Calculated properties

At the DFT-r2SCAN level, Mg2ZnSeS2 (Cmc21) shows a mean Bader effective charge QB of Mg of 1.67 e, a mean Bader effective charge QB of Zn of 0.91 e, a mean Bader effective charge QB of Se of -1.25 e and a mean Bader effective charge QB of S of -1.50 e.